We ran HISS on the (110) SnAg4 surface (I4/m) (film thickness 9.2 Å) and found that its E_vac − E_F is 3.66 eV.
When the (010) CoTa surface (Cmcm) (film thickness 4.1 Å) is calculated with r²SCAN, the E_vac − E_F is 3.82 eV.
We ran mBEEF on the (100) Mo4WNb surface (Cmm2) (film thickness 6.3 Å) and found that its E_vac − E_F is 3.80 eV.
When the (100) surface of ZrCuSi2 (P4/nmm) (7.4 Å film) is calculated with r²SCAN, the E_vac − E_F is 4.37 eV.
We ran r2SCAN+rVV10 on Br substituting for Te (next to 3 Hf) in a sheet of Hf3SnSe6Te2 (1 in 6) (remark: doubtful) and found that its E_vac − E_F is 5.41 eV.
We ran PBEsol on the (001) NP-SnPdLa surface (film thickness 11.9 Å) and found that its E_vac − E_F is 3.03 eV.
When a thin film exposing the (0001) face of Cu3Si (roughly 8 Å in thickness, outermost Cu sites occupied by Pd) is calculated with HSE06 (remark: doubtful), the E_vac − E_F is 4.95 eV.
When a thin film exposing the (110) face of CV2 (roughly 7 Å in thickness, outermost V sites occupied by Cr) is calculated with PBEsol, the E_vac − E_F is 3.72 eV.
We ran r²SCAN on Sb substituting for Ti in a sheet of Hf2TiSe6 (1 in 4) and found that its E_vac − E_F is 5.88 eV.
When a (101) film of Nb4CrSi3 (about 9 Å thick, with Ta for the outermost Nb) is calculated with PBEsol, the E_vac − E_F is 4.31 eV.
We ran r²SCAN on the (100) Pd2Pt5Mg surface (I4/mmm) (film thickness 5.8 Å) and found that its E_vac − E_F is 5.11 eV.
When the (11-20) surface of ScAl2Si2 (P-3m1) (10.3 Å film) is calculated with HSE06, the E_vac − E_F is 4.18 eV.
When the (100) CuPd2Hf surface (I4/mmm) (film thickness 7.9 Å) is calculated with PBEsol, the E_vac − E_F is 4.36 eV.
We ran r²SCAN on the (11-20) Bi2PtSe surface (R-3m) (film thickness 7.9 Å) and found that its E_vac − E_F is 4.33 eV.
When the (11-20) surface of HfTa3C2As2 (P3m1) (8.3 Å film) is calculated with r²SCAN, the E_vac − E_F is 4.15 eV.
We ran MGGAC on the (10-10) Zr2Hf surface (P6/mmm) (film thickness 8.6 Å) and found that its E_vac − E_F is 3.23 eV.
When the (110) Al2RhNb surface (P4/mmm) (film thickness 8.3 Å) is calculated with HSE06, the E_vac − E_F is 4.34 eV.
We ran HSE06 on the (010) ordered NbW0.5Mo1.5 surface (Cmmm) (film thickness 20.2 Å) and found that its E_vac − E_F is 4.62 eV.
We ran WC on the (110) surface of TaNi2Al3 (P4/mmm) (4.0 Å film) and found that its E_vac − E_F is 4.25 eV.
When the (110) surface of PdAl (P213) (10.3 Å film) is calculated with HSE06, the E_vac − E_F is 4.60 eV.
When the (110) In3Te surface (P4/mmm) (film thickness 8.3 Å) is calculated with HSE06, the E_vac − E_F is 4.28 eV.
When the (100) Ga2In2Ca surface (I4/mmm) (film thickness 4.6 Å) is calculated with r²SCAN, the E_vac − E_F is 4.15 eV.
We ran LDA on the (100) RuMoGe4 surface (P21/m) (film thickness 18.9 Å) and found that its E_vac − E_F is 4.79 eV.
We ran HSE06 on the (11-20) Al2NiSr surface (R-3m) (film thickness 12.5 Å) and found that its E_vac − E_F is 3.51 eV.
We ran r²SCAN on the (010) AlTi surface (Pmma) (film thickness 9.7 Å) and found that its E_vac − E_F is 4.04 eV.
We ran r²SCAN on the (11-20) Ta2CN surface (P3m1) (film thickness 9.7 Å) and found that its E_vac − E_F is 3.86 eV.
We ran r2SCAN+rVV10 on the (001) surface of NiAl12 (Im-3) (7.5 Å film) and found that its E_vac − E_F is 4.07 eV.
We ran optB88-vdW on the (0001) surface of PtPd3Bi8 (R-3) (11.7 Å film) and found that its E_vac − E_F is 4.00 eV.
When the (110) AuSb surface (Fm-3m) (film thickness 4.0 Å) is calculated with PBEsol, the E_vac − E_F is 4.38 eV.
When the (110) Pd5MnMg4 surface (P4/mmm) (film thickness 6.4 Å) is calculated with r²SCAN (remark: not the ground state), the E_vac − E_F is 4.10 eV.
When the (010) Ni3Pd2GeSi3 surface (Amm2) (film thickness 21.5 Å) is calculated with HSEsol, the E_vac − E_F is 4.90 eV.
When a thin film exposing the (100) face of InCuAu3 (ca. 8 Å thick, in the ordered crystal's own setting, outermost In sites occupied by Sn) is calculated with r²SCAN, the E_vac − E_F is 4.67 eV.